DFT results

r2SCAN+U shifted to the HSE06 gap predicts that NiSn3F9 in #9 has a refractive index (589 nm, 3° from c) of 0.22, a refractive index at 589 nm for light polarized almost perpendicular to the bc plane of 1.81 and an index of refraction for b-polarized light (589 nm) of 1.98.
r2SCAN+rVV10 shifted to the HSE06 gap gives Zn2SnSe4 in #82 an index of refraction at 589 nm for light polarized perpendicular to the c-axis of 2.96 and a RI at 589 nm (along c) of 3.09.
r2SCAN+rVV10 shifted to the HSE06 gap gives C7H6AgN5 in #14 an index of refraction for b-polarized light (589 nm) of 1.69, a RI at 589 nm (along c) of 2.00 and a refractive index at 589 nm normal to the bc plane of 2.31.
r2SCAN shifted to the HSE06 gap predicts that Mg2B24C in P-4n2 has an index of refraction at 589 nm for light polarized perpendicular to the c-axis of 2.90 and a RI at 589 nm (along c) of 2.86.
r2SCAN+U shifted to the HSE06 gap predicts that SrCo2(PO4)2 in #2 has a n(589 nm) at 55° from the b axis of 1.64, a principal refractive index at 589 nm (38° from a) of 1.66 and a n(589 nm) at 39° from the b axis of 1.67.
r2SCAN shifted to the HSE06 gap gives triclinic samarium borate a principal refractive index at 589 nm (62° from a) of 1.77, a n(589 nm) at 32° from the b axis of 1.85 and a principal refractive index at 589 nm (30° from a) of 1.87.
r2SCAN shifted to the HSE06 gap predicts that Eu2GeRuO8 in #1 has a principal refractive index at 589 nm (55° from a) of 2.63, a n(589 nm) at 33° from the b axis of 2.92 and a refractive index (589 nm, 29° from c) of 3.04.
r2SCAN+U shifted to the HSE06 gap gives MnP2O6 (manganese(II) metaphosphate) in #15 a refractive index (589 nm, 4° from c) of 1.62, an index of refraction for b-polarized light (589 nm) of 1.65 and a refractive index at 589 nm for light polarized almost perpendicular to the bc plane of 1.66. As measured, MnP2O6 (amorphous) has a refractive index of 1.577 (at 546.06 nm, melt-quenched glass).
r2SCAN+U shifted to the HSE06 gap predicts that Mn5Cr3O16 in #8 has a refractive index (589 nm, 32° from c) of 2.63, a principal refractive index at 589 nm (32° from a) of 2.83 and an index of refraction for b-polarized light (589 nm) of 2.89.
r2SCAN+rVV10 shifted to the HSE06 gap predicts that Cs2PdAt2Cl4 in I4/mmm has an index of refraction at 589 nm for light polarized perpendicular to the c-axis of 2.30 and a RI at 589 nm (along c) of 3.60.
r2SCAN shifted to the HSE06 gap gives AgScHfS4 in #74 a refractive index at 589 nm for light polarized along a of 3.02, an index of refraction for b-polarized light (589 nm) of 2.99 and a RI at 589 nm (along c) of 2.99.
r2SCAN+rVV10 shifted to the HSE06 gap gives Cs2CoPd2Se4 in #69 a refractive index at 589 nm for light polarized along a of 3.47, an index of refraction for b-polarized light (589 nm) of 3.25 and a RI at 589 nm (along c) of 2.85.